First-principles data

crystal; symmetry; theory; result
CsWBr6 (cesium hexabromotungstate(V)); C2/c, #15; r2SCAN+U+rVV10; splitting between the top valence band and the next same-spin band 0.25 eV
barium manganese technetium oxide (BaMnTcO6); P312, #149; r2SCAN+U; splitting between the top valence band and the next same-spin band 1.24 eV
CoGa2O4; P4122; r2SCAN+U; splitting between the top valence band and the next same-spin band 0.00 eV
CsCm(SeO4)2; P-3, #147; r²SCAN; splitting between the top valence band and the next same-spin band 0.01 eV
barium yttrium cobalt oxide (Ba2YCoO5); P21/c, #14; r2SCAN+U; splitting between the top valence band and the next same-spin band 0.00 eV
CaCu3Ti4O12 (CCTO); Im-3, #204; r²SCAN; splitting between the top valence band and the next same-spin band 0.00 eV
YbPO4 (ytterbium orthophosphate); I41/a, #88; r²SCAN; "splitting between the top valence band and the next same-spin band 0.00 eV; energy offset to the valence-band maximum of the other spin channel 0.10 eV"
rubidium copper palladium fluoride (RbCuPdF5); Pnma, #62; r²SCAN; splitting between the top valence band and the next same-spin band 0.00 eV
Cs2ReBr2Cl4; I4/mmm; r2SCAN+rVV10; splitting between the top valence band and the next same-spin band 0.00 eV
manganese chromium niobium oxide (MnCrNbO6); P42nm, #102; r2SCAN+U; splitting between the top valence band and the next same-spin band 0.00 eV
Cs2NbCl5F; I4mm, #107; r2SCAN+rVV10; splitting between the top valence band and the next same-spin band 2.34 eV
Mn2HfWO8; Cmmm; r2SCAN+U; splitting between the top valence band and the next same-spin band 0.46 eV
barium neptunium titanium oxide (Ba2NpTiO6); Fm-3m, #225; r²SCAN; splitting between the top valence band and the next same-spin band 0.05 eV
sodium platinum uranium sulfide (NaPtUS3); Cmcm, #63; r²SCAN; splitting between the top valence band and the next same-spin band 0.00 eV
manganese niobium oxide (Mn3Nb6O11); P-3m1, #164; r2SCAN+U; splitting between the top valence band and the next same-spin band 0.00 eV
radium chromium neptunium oxide (Ra2CrNpO6); Fm-3m, #225; r2SCAN+U; splitting between the top valence band and the next same-spin band 0.63 eV
MgPdCm2O6; P21/c, #14; r²SCAN; splitting between the top valence band and the next same-spin band 0.00 eV
barium chromium zirconium oxide (Ba2CrZrO6); I4/mmm, #139; r2SCAN+U; splitting between the top valence band and the next same-spin band 0.00 eV
NiFeTeO6; P42nm, #102; r2SCAN+U; splitting between the top valence band and the next same-spin band 0.00 eV
radium manganese oxide (RaMnO3); P63/mmc, #194; r2SCAN+U; splitting between the top valence band and the next same-spin band 0.00 eV
chromium vanadium molybdenum oxide (CrV2MoO6); R3, #146; r2SCAN+U; splitting between the top valence band and the next same-spin band 0.00 eV
cesium europium magnesium fluoride (Cs4EuMg3F12); R-3m, #166; r²SCAN; splitting between the top valence band and the next same-spin band 0.00 eV
LaCuMgFeO6; Pc, #7; r2SCAN+U; splitting between the top valence band and the next same-spin band 0.00 eV
barium cerium chromium oxide (Ba3CeCr2O9); C2, #5; r2SCAN+U; splitting between the top valence band and the next same-spin band 0.01 eV